Computed values

Task: estimate the r2SCAN+rVV10 result for SiCl$_{4}$ adsorbate on Cl-modified α-cristobalite SiO$_{2}$(101) (Cl: 4.9 nm⁻²) (coverage 0.61 per nm², intact) (remark: not checked against measurements).
Answer: adsorption energy, defined as E(adsorbate/surface) − E(surface) − E(free adsorbate) -0.32 eV